Calculated properties

slab model of the orthorhombic Pca21 HfO<sub>2</sub> (011) surface (free-standing, 8 cation layers), c as the polar axis, uptake of 4 H<sub>2</sub>O per surface plus transfer of 1 H⁺ from the positive to the negative surface, cell area 37 Å²
functional: one-shot HSE06 on r2SCAN+rVV10 orbitals and geometries
remark: this method missed its lab check; some molecules are loosely bound and turn easily; sensitive to the arrangement of H; the k-mesh can miss a band edge
ionisation energy I from bulk E<sub>v</sub> at the surface with positive bound charge: 7.87 eV
bulk-referenced IP on the negative side of the polarization: 6.29 eV

slab model of the orthorhombic Pca21 ZrO<sub>2</sub> (011) surface (free-standing, 8 cation layers), polar c axis, 1×2 supercell, 1 OH⁻ adsorbed on the positive surface and as many H⁺ on the negative surface per 76 Å² cell
functional: r2SCAN+rVV10
remark: the same calculation in HSE06 missed its lab check; sensitive to the arrangement of H; the k-mesh can miss a band edge
ionisation energy I from bulk E<sub>v</sub> at the surface with positive bound charge: 6.64 eV
bulk-referenced IP on the negative side of the polarization: 6.73 eV

freestanding Hf<sub>0.5</sub>Zr<sub>0.5</sub>O<sub>2</sub> membrane with (100) faces and 12 cation layers, derived from the antipolar orthorhombic Pbca polymorph, indices based on a 10.0 × 5.2 × 5.1 Å unit cell, layered Hf/Zr ordering, bare surfaces
functional: one-shot HSE06 on r2SCAN+rVV10 orbitals and geometries
remark: not checked against measurements; the k-mesh can miss a band edge
average ionization potential of the two surfaces: 8.15 eV
electron affinity averaged over both surfaces: 2.83 eV
calculated energy band gap (counting any surface states): 5.32 eV